alpha-alumina, Mg_Al–La_Al / PBE0 / binding energy (positive if they attract) (La_Al(+2) + Mg_Al(0) → La_Al–Mg_Al(+2)): 0.63 eV / binding energy (positive if they attract) (La_Al(+1) + Mg_Al(-1) → La_Al–Mg_Al(0)): 0.78 eV / binding energy (positive if they attract) (La_Al(0) + Mg_Al(-1) → La_Al–Mg_Al(-1)): 0.07 eV
bixbyite In2O3 (space group Ia-3), Al on In's site next to W on In's site / HSE06 / binding energy (positive if they attract) (Al_In(0) + W_In(+3) → Al_In–W_In(+3)): 0.18 eV
HfZrO4 (space group Pc), Ga on Hf's site next to Sc on Hf's site, an ordered alloy / PBE0 (remark: the host may rearrange around Ga_Hf–Sc_Hf(0)) / binding energy (positive if they attract) (Ga_Hf(0) + Sc_Hf(0) → Ga_Hf–Sc_Hf(0)): 0.89 eV
monoclinic hafnium oxide, Mg_Hf–C_O / PBE0 (remark: the host may rearrange around C_O–Mg_Hf(+4); C_O–Mg_Hf(+4) may not be converged; the host may rearrange around C_O(+6); C_O(+6) may not be converged) / binding energy (positive if they attract) (C_O(+6) + Mg_Hf(-2) → C_O–Mg_Hf(+4)): 4.17 eV
wurtzite GaN (space group P63mc), Cd on Ga's site next to a vacancy of Ga / r²SCAN (remark: Cd_Ga–v_Ga(+2) can rearrange into a lower defect; the host may rearrange around Cd_Ga–v_Ga(+2); Cd_Ga–v_Ga can rearrange into a lower defect) / binding energy (positive if they attract) (Cd_Ga(+1) + v_Ga(+1) → Cd_Ga–v_Ga(+2)): 1.12 eV
monoclinic zirconia (space group P2₁/c), V_Zr–F_O / PBE0 (remark: the host may rearrange around F_O–v_Zr(0); F_O–v_Zr can rearrange into a lower defect; the host may rearrange around v_Zr(-1); v_Zr can rearrange into a lower defect) / binding energy (positive if they attract) (F_O(+1) + v_Zr(-1) → F_O–v_Zr(0)): 0.94 eV
anatase TiO2 (space group I41/amd), N on O's site next to N on O's site / HSE06 (remark: a level of N_O–N_O may be missing) / binding energy (positive if they attract) (Fermi level at mid-gap): 2.37 eV / binding energy (positive if they attract) (Fermi level at the conduction band's bottom): -0.07 eV / binding energy (positive if they attract) (between neutral defects): 1.70 eV
zinc-blende GaAs (space group F-43m), Mg on Ga's site next to Si on As's site / r²SCAN / binding energy (positive if they attract) (Mg_Ga(-1) + Si_As(-1) → Mg_Ga–Si_As(-2)): -0.87 eV
Si (silicon), Naᵢ–B_Si / HSE06 / binding energy (positive if they attract) (Fermi level at the valence band's top): 0.28 eV / binding energy (positive if they attract) (Fermi level at mid-gap): 0.28 eV / binding energy (positive if they attract) (Fermi level at the conduction band's bottom): 0.28 eV / binding energy (positive if they attract) (between neutral defects): 1.42 eV
wurtzite ZnO (space group P63mc), N on O's site next to interstitial H / PBE0 / binding energy (positive if they attract) (N_O(0) + H_i(+1) → N_O–H_i(+1)): 0.39 eV / binding energy (positive if they attract) (N_O(-1) + H_i(+1) → N_O–H_i(0)): 1.51 eV
C-type yttrium oxide, V_O–Ge_Y / PBE0 (remark: some electrons of Ge_Y(-3) may be the host's own) / binding energy (positive if they attract) (Ge_Y(-3) + v_O(0) → Ge_Y–v_O(-3)): 1.86 eV
alpha-quartz silica, S_O–C_O / PBE0 (remark: C_O–S_O(-1) has rearranged away from the named sites) / binding energy (positive if they attract) (C_O(-1) + S_O(0) → C_O–S_O(-1)): 0.93 eV